Computed values

1. Cl-covered Si(110) surface, band of the Si-Cl stretch of Cl bonded to Si (one mode per cell) at the reacting site before the step SiCl2(g) + Cl* → SiCl3* (at a surface Si atom), slab model with a cell area of 1.3 nm²: DFT-PBEsol mean length of the bonds involved in the stretch 2.053 Å
2. low-cristobalite SiO2(101) (single-silanol coverage: 4.9 nm⁻²), band of the Si-O stretch of OH bonded to Si (mixed with the motion of the slab's own bonds; the higher in wavenumber of 2 such; one mode per cell) at the reacting site after the step Hf-O-H* + ZrCl4 → Hf-O-ZrCl3* + HCl (earlier: HfCl4 binds at O-H and loses Cl as HCl, then H2O replaces the grafted group's Cl with OH, releasing HCl (three times)), slab model with a cell area of 1.6 nm²: rev-vdW-DF2 (remark: the product may have lower forms) mean length of the bonds involved in the stretch 1.629 Å